Simulation summary

| Crystal | System | Theory | Quadrupole coupling eQVzz/h of ⁶⁹Ga [MHz] | Net spin on the atom (in its Voronoi cell) [electrons] |
|---|---|---|---|---|
| hexagonal gallium nitride | nearest-neighbor S_N–Fe_Ga pair, charge +1, spin 5/2, about C3v symmetry, nucleus: Ga with 4 N at 1.94 to 1.98 Å, 4.77 Å from the atom with the most spin | DD-PBE0 on HSE06 geometries | 8.40 | 0.005 |